At the r2SCAN+rVV10 with HSE06 band edges level, the Cu_{Ge} defect in α-GeTe (R3m, rhombohedral) (dopant-favourable growth limit, (Δμ_Cu, Δμ_Ge) = (-0.2, 0) eV with respect to the elements) (remark: not checked against measurements) shows a ΔEf(q = -1) with the Fermi energy at the VBM of 0.47 eV, a ΔEf(q = -3) with the Fermi energy at the VBM of 2.53 eV and a formation energy with the Fermi level at midgap of 0.11 eV.
At the r2SCAN with HSE06 band edges level, Ge on Te's site in alpha-TeO2 (P41212) (in the growth that favours it most, with chemical potentials relative to the elements of -2.4 eV for Ge and 0 eV for Te) (remark: not checked against measurements) shows a ΔEf(q = 0) with the Fermi energy at the VBM of 1.75 eV, a ΔEf(q = -1) with the Fermi energy at the VBM of 4.50 eV, a ΔEf(q = -2) with the Fermi energy at the VBM of 6.95 eV and a formation energy with the Fermi level at midgap of 1.75 eV.
According to r2SCAN with HSE06 band edges, the Cl_{N} defect in wurtzite InN (P63mc, hexagonal) (growth conditions Δμ_Cl = -1.95 eV and Δμ_N = -0.2 eV, measured from the elemental solids or gases) (remark: an unsure finite-size correction; not converged with the cell's size; not checked against measurements) has a ΔEf(q = +2) with the Fermi energy at the VBM of -1.32 eV and a formation energy with the Fermi level at midgap of -0.64 eV.
At the r2SCAN with HSE06 band edges level, interstitial F in zinc-blende BP (F-43m) (in the growth that favours it most, with chemical potentials relative to the elements of -3.68 eV for F) (remark: a lower state may be missing; not checked against measurements) shows a ΔEf(q = +1) with the Fermi energy at the VBM of 4.22 eV, a ΔEf(q = 0) with the Fermi energy at the VBM of 5.35 eV, a ΔEf(q = -1) with the Fermi energy at the VBM of 7.05 eV and a formation energy with the Fermi level at midgap of 5.20 eV.
According to r2SCAN with HSE06 band edges, the La_{Al} defect in zincblende AlAs (dopant-favourable growth limit, (Δμ_La, Δμ_Al) = (-3.61, -1.22) eV with respect to the elements) (remark: not converged with the cell's size; not checked against measurements) has a ΔEf(q = +2) with the Fermi energy at the VBM of 2.33 eV, a ΔEf(q = +1) with the Fermi energy at the VBM of 2.29 eV, a ΔEf(q = 0) with the Fermi energy at the VBM of 2.67 eV and a formation energy with the Fermi level at midgap of 2.67 eV.
According to r2SCAN with HSE06 band edges, interstitial H in 3C-SiC (F-43m) (in the growth that favours it most, with chemical potentials relative to the elements of -0.71 eV for H) (remark: not checked against measurements) has a ΔEf(q = +1) with the Fermi energy at the VBM of 1.28 eV, a ΔEf(q = -1) with the Fermi energy at the VBM of 4.87 eV and a formation energy with the Fermi level at midgap of 2.39 eV.
At the r2SCAN with HSE06 band edges level, the Ar_{i} defect in monoclinic HfO2 (growth conditions chosen to minimise the dopant's formation energy, Ar chemical potential 0 eV referenced to the element) (remark: a lower state may be missing; the defect may not keep this charge in a larger cell; not checked against measurements) shows a ΔEf(q = -2) with the Fermi energy at the VBM of 18.57 eV.
At the r2SCAN with HSE06 band edges level, the Hf_{In} defect in InAl7N8 (Cm, monoclinic) (ordered alloy phase, chemical potential of hafnium set to -4.1 eV and of indium to 0 eV, measured from their elemental values) (remark: not checked against measurements) shows a ΔEf(q = +1) with the Fermi energy at the VBM of -1.73 eV, a ΔEf(q = -1) with the Fermi energy at the VBM of 8.15 eV and a formation energy with the Fermi level at midgap of 0.53 eV.
According to r2SCAN with HSE06 band edges, the Mg_{Cu} defect in Cu2O (Pn-3m, cubic) (dopant-favourable growth limit, (Δμ_Mg, Δμ_Cu) = (-4.38, 0) eV with respect to the elements) (remark: not checked against measurements) has a ΔEf(q = +1) with the Fermi energy at the VBM of 1.58 eV and a formation energy with the Fermi level at midgap of 2.60 eV.
According to r2SCAN with HSE06 band edges, the Mo_{i} defect in sinoite (Si2ON2) (growth conditions chosen to minimise the dopant's formation energy, Mo chemical potential 0 eV referenced to the element) (remark: a lower state may be missing; not checked against measurements) has a ΔEf(q = +1) with the Fermi energy at the VBM of 2.44 eV, a ΔEf(q = 0) with the Fermi energy at the VBM of 6.43 eV, a ΔEf(q = -1) with the Fermi energy at the VBM of 10.68 eV, a ΔEf(q = -2) with the Fermi energy at the VBM of 16.25 eV and a formation energy with the Fermi level at midgap of 5.74 eV.
According to r2SCAN with HSE06 band edges, Zr on Ta's site in Ta3N5 (Cmcm) (on the 4c site with 6 N neighbours at a mean 2.08 Å, with chemical potentials relative to the elements of -2.89 eV for Zr and -1.68 eV for Ta) (remark: not checked against measurements) has a ΔEf(q = +3) with the Fermi energy at the VBM of -0.71 eV, a ΔEf(q = +2) with the Fermi energy at the VBM of 0.25 eV, a ΔEf(q = +1) with the Fermi energy at the VBM of 1.52 eV, a ΔEf(q = -1) with the Fermi energy at the VBM of 1.93 eV and a formation energy with the Fermi level at midgap of 0.79 eV.
At the r2SCAN with HSE06 band edges level, the Mg_{Ga} defect in zincblende GaP (F-43m, cubic) (dopant-favourable growth limit, (Δμ_Mg, Δμ_Ga) = (-1.25, -0.86) eV with respect to the elements) (remark: not checked against measurements) shows a ΔEf(q = -1) with the Fermi energy at the VBM of 1.58 eV and a formation energy with the Fermi level at midgap of 0.45 eV.
At the r2SCAN with HSE06 band edges + a polaron self-interaction correction level, the Ge_{Hf} defect in HfZrO4 (Cmmm, orthorhombic) (dopant-favourable growth limit, (Δμ_Ge, Δμ_Hf) = (-3.38, -9.21) eV with respect to the elements) (remark: the host itself is unstable; the chemical potentials are unsure; not checked against measurements) shows a ΔEf(q = +1) with the Fermi energy at the VBM of 0.26 eV.
At the r2SCAN+rVV10 with HSE06 band edges level, the Ru_{i} defect in rhombohedral Sb2Te3 (R-3m, rhombohedral) (growth conditions chosen to minimise the dopant's formation energy, Ru chemical potential -0.92 eV referenced to the element) (remark: an unsure finite-size correction; a lower state may be missing; not checked against measurements) shows a ΔEf(q = +1) with the Fermi energy at the VBM of 2.28 eV, a ΔEf(q = 0) with the Fermi energy at the VBM of 2.49 eV, a ΔEf(q = -1) with the Fermi energy at the VBM of 2.75 eV, a ΔEf(q = -2) with the Fermi energy at the VBM of 2.89 eV and a formation energy with the Fermi level at midgap of 2.46 eV.
According to r2SCAN with HSE06 band edges, Ag on Ta's site in B-Ta2O5 (C2/c) (in the growth that favours it most, with chemical potentials relative to the elements of 0 eV for Ag and -8.07 eV for Ta) (remark: not converged with the cell's size; a lower state may be missing; not checked against measurements) has a ΔEf(q = +4) with the Fermi energy at the VBM of 1.46 eV.
At the r2SCAN+rVV10 with HSE06 band edges level, the Cr_{i} defect in zincblende GaSb (growth conditions chosen to minimise the dopant's formation energy, Cr chemical potential -0.08 eV referenced to the element) (remark: an unsure finite-size correction; a lower state may be missing; the defect may not keep this charge in a larger cell; not checked against measurements) shows a ΔEf(q = +2) with the Fermi energy at the VBM of 1.48 eV.
According to r2SCAN+rVV10 with HSE06 band edges, interstitial Cu in wurtzite CdSe (P63mc) (in the growth that favours it most, with chemical potentials relative to the elements of 0 eV for Cu) (remark: a lower state may be missing; the defect may not keep this charge in a larger cell; not checked against measurements) has a ΔEf(q = +2) with the Fermi energy at the VBM of 0.34 eV.
At the r2SCAN with HSE06 band edges level, the Cd_{Ga} defect in hexagonal GaN (dopant-favourable growth limit, (Δμ_Cd, Δμ_Ga) = (0, -0.27) eV with respect to the elements) (remark: not checked against measurements) shows a ΔEf(q = 0) with the Fermi energy at the VBM of 3.84 eV, a ΔEf(q = -1) with the Fermi energy at the VBM of 4.64 eV and a formation energy with the Fermi level at midgap of 3.03 eV.
At the r2SCAN+rVV10 with HSE06 band edges level, the Co_{i} defect in In3AlAs4 (P-43m, cubic) (ordered alloy, at the chemical-potential limit that minimizes the defect formation energy, μ_Co = -0.22 eV referenced to the element) (remark: a lower state may be missing; not checked against measurements) shows a ΔEf(q = +3) with the Fermi energy at the VBM of 1.73 eV, a ΔEf(q = +2) with the Fermi energy at the VBM of 1.09 eV, a ΔEf(q = +1) with the Fermi energy at the VBM of 1.28 eV and a formation energy with the Fermi level at midgap of 1.80 eV.
At the r2SCAN with HSE06 band edges level, the Ru_{Zr} defect in polar orthorhombic ZrO2 (dopant-favourable growth limit, (Δμ_Ru, Δμ_Zr) = (0, -7.6) eV with respect to the elements) (remark: not converged with the cell's size; not checked against measurements) shows a ΔEf(q = +4) with the Fermi energy at the VBM of -2.50 eV.
According to HSE06, the Ta_{i} defect in 2H-AlN (chemical potentials referenced to the elemental phases) (remark: a lower state may be missing; the guest may have taken a host atom's site; a hybrid suits this metal reservoir poorly; not checked against measurements) has a ΔEf(q = +4) with the Fermi energy at the VBM of -0.47 eV.
At the HSE06 level, the N_{O} defect in ferroelectric LiTaO3 (chemical potentials referenced to the elemental phases) (remark: an unsure finite-size correction; not checked against measurements) shows a ΔEf(q = +5) with the Fermi energy at the VBM of -5.44 eV.
According to r2SCAN+rVV10 with HSE06 band edges, the Co_{Mo} defect in molybdenite (MoS2) (P63/mmc, hexagonal) (dopant-favourable growth limit, (Δμ_Co, Δμ_Mo) = (-0.9, -2.31) eV with respect to the elements) (remark: not checked against measurements) has a ΔEf(q = +1) with the Fermi energy at the VBM of 2.71 eV, a ΔEf(q = 0) with the Fermi energy at the VBM of 2.77 eV, a ΔEf(q = -1) with the Fermi energy at the VBM of 3.45 eV, a ΔEf(q = -2) with the Fermi energy at the VBM of 4.47 eV, a ΔEf(q = -3) with the Fermi energy at the VBM of 6.26 eV and a formation energy with the Fermi level at midgap of 2.71 eV.
At the r2SCAN+rVV10 with HSE06 band edges level, the N_{i} defect in gamma-InSe (growth conditions chosen to minimise the dopant's formation energy, N chemical potential -1.03 eV referenced to the element) (remark: a lower state may be missing; not checked against measurements) shows a ΔEf(q = +1) with the Fermi energy at the VBM of 3.75 eV, a ΔEf(q = 0) with the Fermi energy at the VBM of 3.55 eV, a ΔEf(q = -1) with the Fermi energy at the VBM of 3.85 eV, a ΔEf(q = -2) with the Fermi energy at the VBM of 5.84 eV and a formation energy with the Fermi level at midgap of 3.27 eV.
At the r2SCAN with HSE06 band edges level, the C_{O} defect in bromellite (BeO) (dopant-favourable growth limit, (Δμ_C, Δμ_O) = (0, -5.53) eV with respect to the elements) (remark: not checked against measurements) shows a ΔEf(q = +1) with the Fermi energy at the VBM of 2.14 eV, a ΔEf(q = 0) with the Fermi energy at the VBM of 5.26 eV, a ΔEf(q = -1) with the Fermi energy at the VBM of 9.63 eV, a ΔEf(q = -2) with the Fermi energy at the VBM of 14.78 eV and a formation energy with the Fermi level at midgap of 4.84 eV.
According to r2SCAN with HSE06 band edges, the Mo_{Ti} defect in Pb2ZrTiO6 (R3m, rhombohedral) (dopant-favourable growth limit, (Δμ_Mo, Δμ_Ti) = (-1.9, -5.26) eV with respect to the elements) (remark: not checked against measurements) has a ΔEf(q = +2) with the Fermi energy at the VBM of -3.97 eV, a ΔEf(q = +1) with the Fermi energy at the VBM of -1.62 eV, a ΔEf(q = 0) with the Fermi energy at the VBM of 1.01 eV, a ΔEf(q = -1) with the Fermi energy at the VBM of 3.81 eV and a formation energy with the Fermi level at midgap of -0.09 eV.
According to r2SCAN with HSE06 band edges, the S_{O} defect in HfSiO4 (I41/amd, tetragonal) (dopant-favourable growth limit, (Δμ_S, Δμ_O) = (0, -3.12) eV with respect to the elements) (remark: not checked against measurements) has a ΔEf(q = +3) with the Fermi energy at the VBM of -1.48 eV, a ΔEf(q = +2) with the Fermi energy at the VBM of -0.73 eV, a ΔEf(q = +1) with the Fermi energy at the VBM of 0.93 eV, a ΔEf(q = 0) with the Fermi energy at the VBM of 2.60 eV, a ΔEf(q = -1) with the Fermi energy at the VBM of 9.11 eV and a ΔEf(q = -2) with the Fermi energy at the VBM of 14.71 eV.
At the r2SCAN with HSE06 band edges level, the Ti_{i} defect in β-Si3N4 (P63/m, hexagonal) (growth conditions chosen to minimise the dopant's formation energy, Ti chemical potential -1.67 eV referenced to the element) (remark: a lower state may be missing; not checked against measurements) shows a ΔEf(q = +2) with the Fermi energy at the VBM of -1.33 eV, a ΔEf(q = +1) with the Fermi energy at the VBM of 1.36 eV, a ΔEf(q = 0) with the Fermi energy at the VBM of 6.30 eV, a ΔEf(q = -1) with the Fermi energy at the VBM of 11.62 eV, a ΔEf(q = -2) with the Fermi energy at the VBM of 18.03 eV and a formation energy with the Fermi level at midgap of 4.24 eV.
At the r2SCAN with HSE06 band edges level, Na on Si's site in α-quartz SiO2 (P3221) (in the growth that favours it most, with chemical potentials relative to the elements of -2.66 eV for Na and -6.86 eV for Si) (remark: not converged with the cell's size; an unsure finite-size correction; not checked against measurements) shows a ΔEf(q = +3) with the Fermi energy at the VBM of 2.65 eV and a ΔEf(q = -3) with the Fermi energy at the VBM of 19.34 eV.
At the r2SCAN with HSE06 band edges level, the Pt_{i} defect in zincblende GeSi (growth conditions chosen to minimise the dopant's formation energy, Pt chemical potential -1.38 eV referenced to the element) (remark: a lower state may be missing; not checked against measurements) shows a ΔEf(q = 0) with the Fermi energy at the VBM of 2.83 eV and a formation energy with the Fermi level at midgap of 2.83 eV.
At the r2SCAN+rVV10 with HSE06 band edges level, the Y_{W} defect in tungstenite (WS2) (P63/mmc, hexagonal) (dopant-favourable growth limit, (Δμ_Y, Δμ_W) = (-5.95, -2.58) eV with respect to the elements) (remark: the defect may not keep this charge in a larger cell; not checked against measurements) shows a ΔEf(q = +1) with the Fermi energy at the VBM of 4.37 eV.
At the r2SCAN with HSE06 band edges level, interstitial Mg in anatase TiO2 (I41/amd) (in the growth that favours it most, with chemical potentials relative to the elements of -2.3 eV for Mg) (remark: a lower state may be missing; not checked against measurements) shows a ΔEf(q = +2) with the Fermi energy at the VBM of -6.14 eV and a formation energy with the Fermi level at midgap of -2.51 eV.